Computed values

| Compound | Space group | Case | Functional | Remark | Result |
|---|---|---|---|---|---|
| O-vacancy complex with 2 N in place of 2 neighboring O, near the interface between amorphous Al2O3 and the amorphous InGaZnO4 beneath it | - | depth in a-Al2O3 = 5.1 Å, relative to interface 1 | r2SCAN meta-GGA | one site in one model; the glass itself may hold the carrier; the defect moves or rebonds away from this site; includes a wider rearrangement of the stack; an unsure charge correction; the same calculation in HSE06 missed its lab check | transition level above valence band of amorphous InGaZnO4 (+5/+3) 0.58 eV |
| anatase titanium(IV) oxide | I41/amd, no. 141 | Cr-on-Ti substitution (Cr_Ti), charge +1, spin 1/2, about Cs symmetry, nucleus: Ti with 6 O at 1.87 to 2.02 Å, 3.0 Å from the atom with the most spin, mean of 2 alike | r²SCAN on HSE06 geometries | hardly checked against measurements for such a metal; in a test radical the isotropic part was over 25% off the all-electron value | isotropic ⁴⁷Ti hyperfine coupling a -8.19 MHz; axial ⁴⁷Ti hyperfine coupling b (A∥ = a + 2b) -0.59 MHz |
| layered hexagonal (held flat) GaN with Gd on 33.3% of the cation sites | - | clamped to the wurtzite phase's (0001) plane at 0% biaxial strain, one quasi-random Ga32Gd16N48 cell | HSE06 on r²SCAN+rVV10 geometries | not checked against measurements; 4f levels left out | highest filled level relative to the wurtzite film's (aligned at the anions) 0.50 eV; lowest empty level relative to the wurtzite film's (aligned at the anions) 0.02 eV |
| (101) surface of low cristobalite (SiO2) carrying 2.4 Me3SiO and 2.4 OH groups per nm² | - | band of the symmetric C-H stretch of CH3 bonded to Si (3 modes per cell) at the reacting site before the step O-H* + HfCl4 → O-HfCl3* + HCl, cell area 1.6 nm² | r²SCAN+rVV10 | one of several forms of this termination | mean length of the stretching bonds 1.094 Å; Cartesian force constant between the bond's two atoms (along the bond) 30.1 eV/Å² |